{"compound": "α-Al₂O₃", "space_group": "R3̄c, No. 167", "system": "Alᵢ center, charge -2, spin 1/2, about C3 symmetry, nucleus: Al with 3 O at 1.89 Å, part of the defect and with the most spin", "method": "DD-PBE0 on HSE06 geometries", "remark": "the state is in doubt; the isotropic part lacks core polarization", "²⁷Al Fermi contact coupling A_iso [MHz]": 452, "axial hyperfine coupling constant b of ²⁷Al with A∥ = a + 2b [MHz]": 48.7}